First-principles data

According to r2SCAN, Ag3AuAl4 [P4/mmm] has a volume per atom of 16 Å3/atom.